Computed values

Within r2SCAN with spin–orbit coupling, BiZrSbO$_6$ (space group P$\bar{3}$1c, No. 163) is found to have a valence spin splitting of 0.00 meV, a valence spin splitting coefficient α of 0.00 eV Å, a conduction spin splitting of 0.00 meV and a conduction spin splitting coefficient α of 0.00 eV Å. Within r2SCAN+rVV10, UIn3Y3Se8 (space group R-3m) is found to have a volume of 29.9 Å³/atom. Within r2SCAN meta-GGA, LaPt$_4$Ga$_6$ (space group P$\bar{6}$m2, No. 187) is found to have a volume of 17.3 Å³/atom. ordered Mg$_{0.2}$Cd$_{0.8}$O (space group I4/m, No. 87) was studied in r2SCAN meta-GGA, where its mean Bader charge (Mg) equals 1.75 e, its mean Bader charge (Cd) equals 1.24 e and its mean Bader charge (O) equals -1.34 e. Ni$_6$ZnAl$_8$ (space group R$\bar{3}$, No. 148) was studied in r2SCAN meta-GGA, where its elastic constant (C11) equals 256 GPa, its elastic constant (C12) equals 94.2 GPa, its elastic constant (C13) equals 71.8 GPa, its elastic constant (C33) equals 307 GPa, its elastic constant (C44) equals 94.9 GPa and its elastic constant (C14) equals 0.0 GPa. Within r2SCAN+rVV10, NaAg$_2$AuCl$_8$ (space group P2/m, No. 10) is found to have an electron mass (along b) of 4.5 m_e and an electron mass (at 20° from [10−1]) of 12 m_e. Within r2SCAN+rVV10, Ba2SnBiP (space group P21/m) is found to have a colour CIELAB (L*) of 68, a colour CIELAB (a*) of 1, a colour CIELAB (b*) of -2 and a colour CIELAB (C*) of 2. Within r2SCAN meta-GGA, La$_3$AlGe$_2$ (space group Pnma, No. 62) is found to have a largest spin moment within a sphere of 0.18 μB, a mean spin splitting in the top 1 eV of filled states of 0.016 eV, a mean spin splitting in the bottom 1 eV of empty states of 0.023 eV, a largest spin polarisation of a current of 19 % and a best other order less best altermagnet of 1.4 meV per magnetic atom. SrThV2O8 (space group I-4m2) was studied in r2SCAN meta-GGA, where its calculated band gap equals 3.45 eV. Pd$_8$Au$_2$Al (space group C2/m, No. 12) was studied in r2SCAN meta-GGA, where its unscreened plasma energy of free electrons equals 4.27 eV, its least unscreened plasma energy over polarisations equals 3.73 eV, its plasmonic quality −ε1/ε2 at 633 nm equals 0.56, its sunlight absorbed by an opaque piece equals 32 %, its daylight through a 10 nm film equals 25 % and its width of hyperbolic range equals 0.00 eV. Within r2SCAN meta-GGA, Mg3Rh3CuGa2 (space group P-62m) is found to have a permittivity at 633 nm (ε1) of -2.7 and a permittivity at 633 nm (ε2) of 14. Within r2SCAN meta-GGA, ordered Ba$_{0.25}$Ca$_{0.75}$Mg (space group P4/mmm, No. 123) is found to have a shear modulus of 12.8 GPa, a Young's modulus of 32.2 GPa, a Poisson ratio of 0.26, a density of 2.17 g/cm³, a hydrostatic bulk modulus of 22.6 GPa and a universal anisotropy index of 2.9. Within r2SCAN meta-GGA, SrTa$_4$O$_{11}$ (space group P6$_3$22, No. 182) is found to have a bulk modulus of 188 GPa. Within r2SCAN meta-GGA, MgMnCu$_4$Al$_2$ (space group I4$_1$/amd, No. 141) is found to have a formation energy of -0.20 eV/atom. SbP$_2$O$_6$F (space group C2/c, No. 15) was studied in r2SCAN meta-GGA, where its electron mass (along c) equals 0.50 m_e and its electron mass (normal to the bc plane) equals 23 m_e. Co$_5$Pt (space group Cm, No. 8) was studied in r2SCAN meta-GGA, where its mean Bader basin volume (Co) equals 10.7 Å³ and its mean Bader basin volume (Pt) equals 16.3 Å³. Rb4DyU3S8 (space group R-3m) was studied in r2SCAN+rVV10 (remark: 4f levels left out), where its calculated band gap equals 0.00 eV. SmPtGe (space group Pmmn) was studied in r2SCAN meta-GGA, where its resistivity times mean free path along worst axis equals 44.0 ×10⁻¹⁶ Ω m². Ba$_5$GeSi$_2$ (space group I4/mcm, No. 140) was studied in r2SCAN meta-GGA, where its unscreened plasma energy of free electrons equals 1.45 eV, its least unscreened plasma energy over polarisations equals 0.81 eV, its lowest plasmon equals 9.41 eV, its sunlight absorbed by an opaque piece equals 57 %, its daylight through a 10 nm film equals 33 % and its width of hyperbolic range equals 0.00 eV. C12H14AgN7O3 (space group #15) was studied in r2SCAN+rVV10, where its field gradient Vzz (Ag) equals -18.2 ×10²¹ V/m² and its field gradient's asymmetry (Ag) equals 0.67. Within r2SCAN meta-GGA, Ta$_6$FeAl (space group Pm$\bar{3}$, No. 200) (remark: metallic, and in good metals electrons carry most of the heat) is found to have a bulk over shear modulus of 1.97, a longitudinal sound speed of 4.69 km/s, a transverse sound speed of 2.58 km/s, a mean sound speed of 2.88 km/s, a Debye temperature of 334 K and a minimum lattice thermal conductivity of 0.83 W/(m K). Within r2SCAN meta-GGA, AgZn(SeO$_4$)$_2$ (space group C2/m, No. 12) is found to have a calculated least direct gap of 0.62 eV. Y$_3$Ni$_4$Ge$_4$ (space group Immm, No. 71) was studied in r2SCAN meta-GGA, where its nearest neighbours (Ni–Ge) equals 2.30 Å, its nearest neighbours (Y–Ge) equals 3.01 Å and its nearest neighbours (Y–Ni) equals 3.04 Å. Within r2SCAN meta-GGA, KRhF$_5$ (space group Imma, No. 74) is found to have a mean Bader charge (K) of 0.93 e, a mean Bader charge (Rh) of 2.03 e and a mean Bader charge (F) of -0.59 e.